DFT results

Q: What does LDA give for rutile TiO$_{2}$ with 2 Sc_Ti and 1 V_O per 8-f.u. cell (lowest arrangement found, (101) film clamped to the lattice of IrO2, space group P1, the ideal rutile cell's axes) (remark: the same calculation in r2SCAN+rVV10 missed its lab check; the film keeps a shear from its dopants' order; r2SCAN+rVV10 missed a lab check of how strain shifts anatase's soft mode; undoped rutile TiO2 comes out much too soft)?
A: The c-axis soft-mode contribution normalized to the c-axis ionic dielectric constant is 0.13.

Q: What does HISS give for S_Si–H complex near the interface of HfO$_{2}$/SiO$_{2}$ on Si$_{0.75}$Ge$_{0.25}$(001) strained to Si (2.5 Å into the Si0.75Ge0.25 from interface 1, the upper (001) face of Si0.75Ge0.25 against SiO2) (remark: one site in one model; shallow levels aren't counted; includes a wider rearrangement of the stack)?
A: The equilibrium trap charge state with the Fermi level at E$_{v}$ of Si$_{0.75}$Ge$_{0.25}$ is 1 e and the stable defect charge state at E$_{F}$ = E$_{C}$ of Si$_{0.75}$Ge$_{0.25}$ is -1 e.

Task: estimate the r²SCAN-D4//ωB97X-D3(BJ) result for the gas-phase ligand exchange between Ta(N(CH$_{3}$)$_{2}$)5 and Si$_{2}$H$_{6}$ yielding TaH(N(CH$_{3}$)$_{2}$)4 and CH$_{3}$N(CH$_{3}$)SiH$_{2}$SiH$_{3}$ (remark: not checked against measurements).
Answer: ΔH‡(298 K) relative to separated reactants on the singlet surface 39.8 kJ/mol

Task: estimate the optB88-vdW//rev-vdW-DF2 result for the reaction Ru(EtCp)* → Ru* + (EtCp)* on Al/Ru-terminated RuAl(110) (remark: the same calculation in rev-vdW-DF2 missed its lab check; DFT didn't follow the whole path).
Answer: barrier height from the adsorbed reactant to the transition state 1.94 eV

Task: estimate the r²SCAN+rVV10 result for Pt on Hf's site in 1T-HfS2 in P-3m1.
Answer: Bader charge of the Pt atom in charge state 0 0.54 e, Bader charge of the Pt atom in charge state -1 0.47 e and Bader charge of the Pt atom in charge state -2 0.30 e

Q: What does ωB97M-V//ωB97X-D3(BJ) give for the gas-phase abstraction step Al(CH$_{3}$CH(CH$_{3}$)O)(CH$_{3}$)$_{2}$ + CF$_{3}$ → Al(CH$_{3}$CH(CH$_{2}$)O)(CH$_{3}$)$_{2}$ + CHF$_{3}$ (remark: this method missed its lab check on activation energies)?
A: The enthalpy of activation at 298 K (doublet pathway, from separated reactants) is 21.0 kJ/mol.

Task: estimate the r2SCAN result for Mo on Ni's site in Ni2Si in Pnma (the lowest of the inequivalent sites).
Answer: Bader charge on Mo 0.43 e, local magnetic moment on Mo 0 μB, trace of the relaxation volume tensor 7.6 Å^3, nearest Mo–Si separation 2.43 Å and nearest Mo–Ni separation 2.63 Å

Task: estimate the r²SCAN+rVV10 result for GaN(0001) (initially 0.75 ML OH + 0.25 ML H$_{2}$O filling the Ga top sites) with 8.6 Br atoms per nm² in place of OH (1.05 nm² cell) (remark: a rebuilt layer, which a real surface needn't reach; from a provisional projection; the polar slab has an unscreened field; the starting surface has a lower form).
Answer: mean ICOHP per Br–Ga bond, added Br with 1 Ga neighbours -6.41 eV and mean ICOBI per Br–Ga bond, added Br with 1 Ga neighbours 0.90

Task: estimate the PBEsol on HSE06 geometries result for the Fe$_{Zr}$ defect in baddeleyite (ZrO$_{2}$) (charge -2, spin 2, about C1 symmetry, nucleus: Zr with 7 O at 1.96 to 2.34 Å, 3.87 Å from the atom with the most spin).
Answer: Voronoi spin population of the atom 0.005 electrons

Q: What does optB88-vdW on rev-vdW-DF2 geometries give for an ordered monolayer of the carboxylic acid C12H24O3 (R-COOH → RCOO* + H*, R = 11-hydroxyundecyl, H* on a surface anion) on bare TiO$_{2}$(110) in the rutile structure (remark: this kind of calculation missed its lab check; sensitive to the slab's thickness; at one density or more, not every molecule is bonded to the surface; at one density or more, protons moved, so the layer isn't quite the equation's product)?
A: The packing density with the lowest energy per molecule among 2.61, 3.49 and 5.23 is 2.61 molecules/nm².

Task: estimate the PBEsol result for diffusion of H along the fcc Al Σ5 (210)[001] symmetric tilt GB (remark: the same calculation in r2SCAN missed its lab check).
Answer: activation energy Q for diffusion parallel to [001], incl. any defect formation 0.26 eV, activation energy Q for diffusion parallel to [1-20], incl. any defect formation 0.26 eV, change in diffusion activation energy from bulk to boundary (direction of lowest activation energy) 0.09 eV and difference between grain-boundary and bulk activation energies plus segregation energy (lowest-barrier direction) -0.21 eV

Task: estimate the r²SCAN-D4//ωB97X-D3(BJ) result for the gas-phase dissociative ionization e⁻ + Rh(iPr-amd)(C2H4) → Rh(C2H4) + iPr-amd⁺ (rearranged) + 2 e⁻ (iPr-amd: N,N'-diisopropylacetamidinato) (remark: not checked against measurements).
Answer: reaction threshold energy from thermochemistry at 0 K 8.93 eV

Task: estimate the RPBE on rescaled rev-vdW-DF2 geometries result for Rh_Co in CoSi(100) (Co/Si-terminated, site depth 0.9 Å) (remark: the same calculation in rev-vdW-DF2 missed its lab check on pure metals).
Answer: solute segregation energy (zero at the corresponding site 4.3 Å deep, negative where this site is more stable) -0.40 eV

Task: estimate the optB86b-vdW on r²SCAN geometries result for lithium diffusing interstitially in W in Pm-3n (remark: not checked against measurements).
Answer: dissolution energy of Li at the rate-limiting saddle point (reference: bulk lithium) 5.47 eV

Task: estimate the optB88-vdW//rev-vdW-DF2 result for MoHCp(CO)3 adsorbed on Mo(110) precovered with 11.4 H per nm² (1.75 nm² cell) (remark: the same calculation in rev-vdW-DF2 missed its lab check on clean surfaces; it may split as it lands; an adsorbed state may be short-lived).
Answer: ΔΔE_ads vs. clean surface (positive = weaker binding) 0.99 eV

Task: estimate the r2SCAN result for an O atom (bonded to 3 In and 1 Ga; 3.17 Å from the defect) at an O vacancy holding two H (charge 0; as two H on metals; the missing O was bonded to 4 In; nearest metals In at 2.1 Å, In at 2.2 Å, In at 2.4 Å, In at 2.6 Å and In at 3.8 Å) in amorphous mixed oxide of indium, gallium and zinc in the atomic proportions 3:1:1 (remark: not checked against measurements; a learned potential made the glass; the structure isn't a minimum in HSE06; with the core hole its sign may differ).
Answer: initial-state O 1s binding energy relative to the average for oxygen in the defect-free film 0.56 eV and initial-state ΔBE(O 1s) vs. the same atom without the defect 0.01 eV

Q: What does PW6B95-D3(BJ)//ωB97X-D3(BJ) give for the reactant complex of the gas-phase abstraction Pt(acac)2 + NH2 → Pt(CH3C(O)CHC(CH2)O)(acac) + NH3 (doublet; acac: acetylacetonate) (remark: not checked against measurements)?
A: The enthalpy minus the summed enthalpies of the isolated reactants, all at 298 K is -14.4 kJ/mol.

Task: estimate the r2SCAN result for the (Sn$_{Ga}$ + V$_{O}$) complex in β-Ga$_{2}$O$_{3}$ (on the Ga site with 6 O neighbours at a mean 2.00 Å and the O site with 4 Ga neighbours at a mean 2.01 Å, net spin 1 μB at charge +2 and 0 μB at charge +1, in a metastable form at charge +2 and +1) (remark: one charge is never the lowest (negative U); the pair isn't bound at some charges; the host also self-traps holes; such energies were too low in their lab check).
Answer: classical (Franck-Condon) emission energy for radiative hole capture at charge +1 0.45 eV and vertical absorption energy for exciting a valence band electron to the defect at charge +2 2.66 eV

Task: estimate the r²SCAN+rVV10 result for the reaction O-H* + Si3H8 → O-SiH2(SiH3)* + SiH4 (first ligand exchange) on monoclinic HfO$_{2}$(-111) hydroxylated to 2.3 terminal OH/nm² and 2.3 bridging OH/nm² (1.31 nm² cell).
Answer: saddle-point distance R(H···Si) of the bond formed in the reaction 2.31 Å, saddle-point distance R(Si···O) of the bond formed in the reaction 1.73 Å, TS bond length of the scissile O-H bond 1.00 Å and Si-Si distance at the transition state (a bond that the reaction breaks) 3.01 Å

Q: What does rev-vdW-DF2 give for the reaction Ir(EtCp)(cod)* → Ir(cyclo[CCH2CH2CHCHCH2CH2CH])(EtCp)* + H* on Ir(111) precovered with 5.6 CO per nm² (1.61 nm² cell, cod: 1,5-cyclooctadiene) (remark: this method missed its lab check on clean surfaces' barriers; the barrier may be too high, as the path starts above the reactants' lowest state)?
A: The barrier height from the adsorbed reactant to the transition state is 1.09 eV and the ΔE$_{TS}$ relative to the clean surface (gas-phase reference for both) is 0.50 eV.

Task: estimate the RPBE//r²SCAN+rVV10 result for the etch step (*Ge)(*GeH)2Ge• + PF5(g) → (*Ge)(*GeH)2GeF + PF4(g) (the dangling bond taking F from PF5) on (110)-oriented germanium in which every top surface atom carries one H atom (1.36 nm² cell) (remark: r2SCAN+rVV10 missed its lab check on barriers; semilocal DFT tends to lower or remove radicals' barriers).
Answer: E$_{TS}$ (relative to separated reactants) 1.00 eV and backward activation energy E$_{a}$,b (adsorbed products as reference) 0.46 eV

Q: What does r²SCAN+rVV10 give for the etch step (*Si)2(*SiH)Si• + CCl4(g) → (*Si)2(*SiH)SiCl + CCl3(g) (the dangling bond taking Cl from CCl4) on dimerized Si(100)-(2×1) with one terminal Si-H bond per dimer atom (1.18 nm² cell)?
A: The change in perpendicular dipole moment per cell from the starting surface to the end of the step (positive towards the vacuum, any evolved gas removed) is -0.12 e Å.

Task: estimate the rev-vdW-DF2 result for Pt_Al in NiAl(100) (Al-terminated, top-plane site) (remark: this method missed its lab check on pure metals).
Answer: solute segregation energy (zero at the corresponding site 5.7 Å deep, negative where this site is more stable) -1.47 eV

Task: estimate the harmonic transition-state theory on optB88-vdW//rev-vdW-DF2 result for the bimolecular surface step from Al(N(CH$_{3}$)$_{2}$)2* + Ti(CH$_{3}$)Cl$_{3}$* to Al(N(CH$_{3}$)$_{2}$)2Cl* + Ti(CH$_{3}$)Cl$_{2}$* on Al$_{3}$Ti(110) terminated by Al atoms (remark: the same calculation in rev-vdW-DF2 missed its lab check on barriers).
Answer: log10 of the forward rate constant in s⁻¹ at 200 °C, per site at unit coverages 6.5, log10 of the forward rate constant in s⁻¹ at 300 °C, per site at unit coverages 7.6, log10 of the forward rate constant in s⁻¹ at 400 °C, per site at unit coverages 8.3 and log10(k$_{rev}$/s⁻¹) at 300 °C, per site at unit coverages 8.0